{"formula": "Ga3AlIn2N6", "sg": "P31m", "case": "-3% uniaxial strain along [1-100]", "xc": "PW91", "hole effective mass m_h* harmonically averaged over directions [mₑ]": 0.383}
{"formula": "In2GaP2Sb", "sg": "Imm2", "case": "on the lattice of In2GaAs2Sb", "xc": "PET-OMat-S (machine-learned potential)", "frequency of the lowest Γ-point optical mode (negative values denote imaginary frequencies) [cm-1]": 63.12}
{"formula": "FeNiB", "sg": "Ima2", "case": "-1.2% uniaxial strain along [010]", "xc": "PBEsol", "longest center-to-vertex distance in the Fe coordination polyhedron [Å]": 2.682, "mean transverse normal strain [%]": 0.372}
{"formula": "Nb2O5", "sg": "Cmmm", "xc": "PBE0+D3(BJ)", "theoretical bandgap [eV]": 3.61, "lab value": "Nb2O5 (phase not stated): band gap = 3.4 eV (approximate)"}